LAK on r2SCAN geometries predicts that the metal atom (of those within 4 Å) whose 1s level changes most at an O vacancy (charge +2) in a-In–Ga–Zn–O with cation ratio In:Ga:Zn = 1:4:1 (remark: such values missed their lab check; a learned potential made the glass; most sites include a lasting rearrangement of the glass) has a size of the quadrupole coupling C_Q of ⁷¹Ga (highest of 21 sites where that is Ga) of 62.4 MHz, a scatter (1σ) of the size of the quadrupole coupling C_Q of ⁷¹Ga (over 21 sites where that is Ga) of 14.2 MHz, a size of the quadrupole coupling C_Q of ⁷¹Ga (mean over the 16 sites where it's bonded to 4 O) of 24.6 MHz and a size of the quadrupole coupling C_Q of ⁷¹Ga (mean over the 4 sites where it's bonded to 5 O) of 15.9 MHz.
DFT (r2SCAN) predicts that a metal with a share of the trapped electrons at an O vacancy holding one H (charge -1; with two electrons trapped on metals) in a-In–Ga–Zn–O with cation ratio In:Ga:Zn = 1:2:1 (remark: such values missed their lab check; a learned potential made the glass; some sites may ionize in a larger cell; some sites aren't minima in HSE06; some sites include a lasting rearrangement of the glass; most sites are probably less stable than at charge +1) has a size of the quadrupole coupling C_Q of ⁷¹Ga (mean over 21 sites where that is Ga) of 21.4 MHz, a size of the quadrupole coupling C_Q of ⁷¹Ga (lowest of 21 sites where that is Ga) of 6.5 MHz, a size of the quadrupole coupling C_Q of ⁷¹Ga (highest of 21 sites where that is Ga) of 33.2 MHz and a scatter (1σ) of the size of the quadrupole coupling C_Q of ⁷¹Ga (over 21 sites where that is Ga) of 8.1 MHz.
DFT (r2SCAN) predicts that the nearest metal to an H on metal at an O vacancy holding two H (charge +2) in In-Ga-O in the amorphous phase (In:Ga at. ratio 1:5) (remark: such values missed their lab check; a learned potential made the glass; some sites include a lasting rearrangement of the glass) has a size of the quadrupole coupling C_Q of ⁷¹Ga (mean over 9 sites where that is Ga) of 20.7 MHz, a size of the quadrupole coupling C_Q of ⁷¹Ga (lowest of 9 sites where that is Ga) of 6.7 MHz, a size of the quadrupole coupling C_Q of ⁷¹Ga (highest of 9 sites where that is Ga) of 39.5 MHz, a scatter (1σ) of the size of the quadrupole coupling C_Q of ⁷¹Ga (over 9 sites where that is Ga) of 9.8 MHz, a size of the quadrupole coupling C_Q of ⁷¹Ga (mean over the 4 sites where it's bonded to 3 O and 1 H) of 14.7 MHz and a size of the quadrupole coupling C_Q of ⁷¹Ga (mean over the 5 sites where it's bonded to 4 O and 1 H) of 25.6 MHz.
DFT (r2SCAN) predicts that a metal with a share of the trapped electrons at an O vacancy (charge 0) in amorphous In-Ga-Zn oxide (In:Ga:Zn = 1:3:6) (remark: such values missed their lab check; a learned potential made the glass; some sites may ionize in a larger cell; some sites include a lasting rearrangement of the glass) has a size of the quadrupole coupling C_Q of ⁷¹Ga (highest of 31 sites where that is Ga) of 55.9 MHz and a scatter (1σ) of the size of the quadrupole coupling C_Q of ⁷¹Ga (over 31 sites where that is Ga) of 9.3 MHz.
DFT (r2SCAN) gives the metal atom (of those within 4 Å) whose 1s level changes most at interstitial H (charge +1) in a-In–Ga–Zn–O with cation ratio In:Ga:Zn = 4:1:1 (remark: such values missed their lab check; a learned potential made the glass; some sites aren't minima in HSE06; some sites include a lasting rearrangement of the glass) a size of the quadrupole coupling C_Q of ⁷¹Ga (mean over 4 sites where that is Ga) of 22.3 MHz, a size of the quadrupole coupling C_Q of ⁷¹Ga (lowest of 4 sites where that is Ga) of 17.5 MHz, a size of the quadrupole coupling C_Q of ⁷¹Ga (highest of 4 sites where that is Ga) of 27.5 MHz and a scatter (1σ) of the size of the quadrupole coupling C_Q of ⁷¹Ga (over 4 sites where that is Ga) of 4.3 MHz.
DFT (r2SCAN) predicts that the nearest metal to an H on metal at an O vacancy holding two H (charge +2) in Ga-Zn-O in the amorphous phase (Ga:Zn at. ratio 5:1) (remark: such values missed their lab check; a learned potential made the glass) has a size of the quadrupole coupling C_Q of ⁷¹Ga (mean over 8 sites where that is Ga) of 19.9 MHz, a size of the quadrupole coupling C_Q of ⁷¹Ga (lowest of 8 sites where that is Ga) of 13.5 MHz, a size of the quadrupole coupling C_Q of ⁷¹Ga (highest of 8 sites where that is Ga) of 33.6 MHz and a scatter (1σ) of the size of the quadrupole coupling C_Q of ⁷¹Ga (over 8 sites where that is Ga) of 7.2 MHz.